formula	space group	case	theory	result
In5Ga2PSb6	R3m	-2% biaxial strain in the (0001) plane	DFT (PBEsol)	strain-induced change in total energy 8.027 meV atom⁻¹; direction-averaged in-plane stress σ_ip (positive for tension) -2.068 GPa
open-framework Si (Si24)	Cmcm	+3.38% shear strain between [010] and [100]	Stillinger-Weber (force field)	strain-induced change in total energy 2.962 meV atom⁻¹; shear stress 1.259 GPa
CdMgO6Zn4	P3, trigonal	ε_biax = -1.5% in the (0001) plane	DFT (r2SCAN)	strain-induced change in total energy 3.662 meV atom⁻¹; direction-averaged in-plane stress σ_ip (positive for tension) -3.134 GPa
AsIn3PSb	Pm, monoclinic	uniaxial strain ε = -1.2% along [100]	PET-MAD-S 1.6+D3(BJ) (machine-learned potential)	strain-induced change in total energy 0.839 meV atom⁻¹; tension-positive uniaxial stress -0.777 GPa
cubic antiperovskite Ba3OSn	-	+3% (001) biaxial strain, out-of-plane dimension fixed	BLYP	strain-induced change in total energy 13.51 meV atom⁻¹; direction-averaged in-plane stress σ_ip (positive for tension) 2.022 GPa
CoFe3Ni7Pt	Pmmm, orthorhombic	ε_biax = +0.5% in the (001) plane	MACE-MPA-0 (machine-learned potential)	strain-induced change in total energy 0.492 meV atom⁻¹; direction-averaged in-plane stress σ_ip (positive for tension) 1.331 GPa
AlGaIn2N4	Imm2, orthorhombic	ε_biax = +2% in the (001) plane	SevenNet-l3i5 (machine-learned potential)	strain-induced change in total energy 5.242 meV atom⁻¹; direction-averaged in-plane stress σ_ip (positive for tension) 3.014 GPa
InS3Si	P-31m, trigonal	uniaxial strain ε = +1% along [1-100]	rev-vdW-DF2	strain-induced change in total energy 0.655 meV atom⁻¹; tension-positive uniaxial stress 0.981 GPa
α-NbPd3	-	ε_biax = -3% in the (110) plane	PET-OMAD-S (machine-learned potential)	strain-induced change in total energy 32.39 meV atom⁻¹; direction-averaged in-plane stress σ_ip (positive for tension) -11.84 GPa
CoFe3Ni2Pt2	Pmmm, orthorhombic	uniaxial strain ε = +0.75% along [100]	MACE-MPA-0 (machine-learned potential)	strain-induced change in total energy 0.348 meV atom⁻¹; tension-positive uniaxial stress 1.165 GPa
F3La	P6_3/mmc, hexagonal	uniaxial strain ε = +1% along [0001]	MACE-MPA-0 (machine-learned potential)	strain-induced change in total energy 0.909 meV atom⁻¹; tension-positive uniaxial stress 2.045 GPa
InS2Sb3Te4	Pm, monoclinic	ε_biax = +2% in the (001) plane	rev-vdW-DF2	strain-induced change in total energy 4.268 meV atom⁻¹; direction-averaged in-plane stress σ_ip (positive for tension) 1.126 GPa
KPrS2	R-3m, rhombohedral	ε_biax = +1.6% in the (0001) plane	SevenNet-l3i5 (machine-learned potential)	strain-induced change in total energy 3.788 meV atom⁻¹; direction-averaged in-plane stress σ_ip (positive for tension) 1.297 GPa
Fe3Pd5	P4/mmm, tetragonal	uniaxial strain ε = -1.6% along [100]	MEAM (force field)	strain-induced change in total energy 2.212 meV atom⁻¹; tension-positive uniaxial stress -3.311 GPa
BiNaO6RuSb	R3, rhombohedral	+2.4% (0001) biaxial strain, out-of-plane dimension fixed	CHGNet 0.3.0 (machine-learned potential)	strain-induced change in total energy 9.254 meV atom⁻¹; direction-averaged in-plane stress σ_ip (positive for tension) 4.265 GPa
Ag6Au2Mn	P-1, triclinic	uniaxial strain ε = -2% along [100]	SevenNet-l3i5 (machine-learned potential)	strain-induced change in total energy 0.612 meV atom⁻¹; tension-positive uniaxial stress -0.527 GPa